a-InGaZnO4, O atom (bonded to 3 In and 1 Zn at 1.94 to 2.20 Å), pristine structure from quench run 5 / r²SCAN with semicore states (remark: such values missed their lab check; a learned potential made the glass) / ¹⁷O QCC (C_Q) -1.94 MHz